Simulation summary

a bilayer of α-In2Se3-type Ga2S3 (fourfold side down) on α-In2Se3-type Ga2S3 (fourfold side up) sliding from AcBbA BaAcB to AcBbA CbBaC stacking, sites lettered from the bottom, anions in capitals by rev-vdW-DF2 (remark: not checked against measurements) => lattice constant (fixed at the monolayer value) 3.616 Å
amorphous mixed oxide of indium, gallium and zinc in the atomic proportions 3:1:2, In atom (bonded to 5 O at 2.04 to 2.23 Å), sample 3, generated by quenching, no defect introduced by r²SCAN (remark: such values missed their lab check, which had only other elements; a learned potential made the glass) => nuclear quadrupole interaction constant C_Q(¹¹⁵In) 374 MHz, η (EFG) 0.82
amorphous mixed oxide of indium, gallium and zinc in the atomic proportions 1:3:6, O atom (bonded to 1 Ga and 3 Zn at 1.90 to 2.22 Å), sample 4, generated by quenching, no defect introduced by LAK on r2SCAN geometries (remark: such values missed their lab check; a learned potential made the glass) => ¹⁷O NMR quadrupolar coupling parameter C_Q -2.53 MHz
aqueous Si–C hydrolysis by H2O in SiC or SiCO modeled as a SiF3-CH(SiH3)2 cluster, associative reaction in pure water with 3 more waters included explicitly by PBE0-D3(BJ)/SMD//B3LYP-D4 (remark: this method missed its lab check) => G(reactant complex) − G(separated reactants) at 25 °C 21.9 kJ/mol, Gibbs energy of the first transition state relative to the separated reactants (2 Si-O bonds form, 25 °C) 77.2 kJ/mol, free energy ΔG of the reaction intermediate referenced to infinitely separated reactants (adduct, 25 °C) 46.9 kJ/mol, ΔG_TS2 relative to the free reactants (Si-C breaking with H transfer, T = 25 °C) 142.5 kJ/mol, Gibbs free energy change from the separated reactants to the product complex at 25 °C -46.5 kJ/mol
amorphous In-Zn oxide (In:Zn = 5:1), In atom (bonded to 6 O; 3.58 Å from the defect) at an O vacancy (charge 0; the missing O was bonded to 3 In and 1 Zn; nearest metals In at 1.8 Å, Zn at 2.4 Å, In at 2.6 Å, In at 2.7 Å and In at 3.0 Å) by r²SCAN (remark: not checked against measurements; a learned potential made the glass; it may ionize in a larger cell; with the core hole its sign may differ) => initial-state In 1s core-level binding energy shift relative to the In average in the defect-free film 0.46 eV, In 1s binding energy shift in the initial-state approximation, relative to the same atom without the defect 0.17 eV
gaseous Rh(Me-amd)(C2H4)2, name: (N,N'-dimethylacetamidinato)bis(ethylene)rhodium by binary-encounter-Bethe (BEB) theory on Hartree-Fock orbitals with an ωB97M-V threshold (remark: not checked against measurements; Hartree-Fock's electronic state may differ from DFT's) => peak value of the total electron ionisation cross-section Q_ion 30.6 Å², electron energy at the ionization cross section maximum 77 eV
coherently strained V on Hf(0001) by RPBE (remark: the same calculation in r2SCAN+rVV10 missed its lab check on wetting; the slab's magnetism may be an artefact) => differential formation energy per atom of monolayer 1, unstrained bulk metal reference (wetting if negative) 0.65 eV, incremental formation energy per atom of layer 2 vs. unstrained bulk metal 0.35 eV, incremental formation energy per atom of layer 3 vs. unstrained bulk metal 0.48 eV, change in surface energy on adding the first monolayer, relative to the bulk metal 1.15 J/m2, adsorption energy per atom of the first monolayer, free-atom reference (positive = exothermic) 4.18 eV, energy per atom to bury the first monolayer beneath the top substrate layer -0.05 eV
the transition state of the gas-phase addition MoO2Cl2 + H2 → Mo(OH)2Cl2, singlet path by ωB97X-D3(BJ) => d(H–H) of the breaking bond 1.07 Å, Mayer bond order (MBO) of the H–H bond being broken 0.42, incipient H–O bond distance 1.27 Å, Mayer bond order of the developing hydrogen–oxygen bond 0.45
Pca2₁ Hf0.5Zr0.5O2 with Al on 12.5% and Ta on 12.5% of the cation sites, stress-free, Hf12Zr12Al4Ta4O64 SQS supercell, one configuration by r2SCAN+rVV10 => mean static relative permittivity at constant strain 24.9, static dielectric constant along the long a axis at fixed strain 19.0, strain-clamped static dielectric constant ε_bb 27.3, κ along the polar axis c (static, fixed strain) 28.3
O3* on bixbyite Y2O3(111) fluorinated with 3.1 bridging F per nm², associative (non-dissociative) adsorption at 0.52 nm⁻² by r2SCAN+rVV10 (remark: not checked against measurements; the gap nearly closes, so it's sensitive to the cell and method) => adsorbate binding energy E_b (more negative = stronger binding) -1.12 eV
ReO2Cl3⁻(g) → ReOCl3⁻(g) + O(g) by ωB97M-V//ωB97X-D3(BJ) (remark: not checked against measurements; far from the other functionals) => reaction energy for dissociation at 0 K 5.43 eV
Rh2Si (Pnma), off-center O on Si's site by PBEsol + defect scattering theory (remark: not checked against measurements) => isotropic average of the dilute-limit defect resistivity per at.% 60.5 μΩ cm per at.%